DFT results

When Ca5 Ir2 Y1 (space group P2/c, no. 13) is calculated with DFT (r2SCAN), the mass density is 4.69 g cm⁻³, the signed distance to the hull of all other phases (positive above) is 25 meV per atom, the atomisation energy per atom is 3.98 eV per atom and the Fermi-level density of states is 0.61 per eV per atom.